- Pt2Cu [P-1], neutral Cu vacancy (V_Cu) (next to 4 Cu and 8 Pt), Pt-rich limit, 36-atom supercell: SevenNet-l3i5 (machine-learned potential) formation enthalpy 0.8 eV
- Hg2Zn3Se4Te [R3m], neutral Zn antisite on the Te site (Zn_Te), 40-atom supercell, elemental reference states: OFR2 (remark: doubtful: it includes the strain energy of another functional's geometry) formation enthalpy 3.2 eV
- CdZn2S2Se [R3m], neutral Se vacancy (V_Se), 24-atom supercell, elemental reference states: r²SCAN+D4 formation enthalpy 1.9 eV
- Ti3Ru4Al [Pmmm], neutral Ru antisite on the Al site (Ru_Al), 32-atom supercell, elemental reference states: PBEsol formation enthalpy 2.5 eV
- PtSeTe [C2/m], neutral Se vacancy (V_Se) (site 1 of 2), 36-atom supercell, elemental reference states: HSE06+D3(BJ) (remark: doubtful: it includes the strain energy of another functional's geometry) formation enthalpy 2.1 eV
- InBi4Se7 [P-3m1], neutral Bi vacancy (V_Bi) (site 1 of 2), 36-atom supercell, elemental reference states: LDA (remark: doubtful: it includes the strain energy of another functional's geometry) formation enthalpy 0.9 eV
- La5Ru3Al2 [I2_13], neutral Al vacancy (V_Al), 40-atom supercell, elemental reference states: vdW-DF2 (remark: doubtful: it includes the strain energy of another functional's geometry) formation enthalpy 1.6 eV
- Ga8N7P [Cm], neutral Ga vacancy (V_Ga) (site 2 of 6), 32-atom supercell, elemental reference states: MACE-MPA-0 (machine-learned potential) formation enthalpy 2.9 eV